(0001)-cut slab of B4 (wurtzite, P63mc) AlN with 3 cationic layers and vacuum on both sides, 2×2 cell, with 1 × (N³⁻ added on the positive face and N³⁻ taken off on the negative face) per 33 Å² cell
functional: r2SCAN+rVV10
remark: not checked against measurements
tensile surface stress along the 6.20 Å in-plane lattice vector (compression negative): -0.72 N/m
τ_⊥ (surface stress normal to the 6.20 Å cell edge, tension positive): -0.72 N/m
magnitude of the surface shear stress along the 6.20 Å cell edge: 0.00 N/m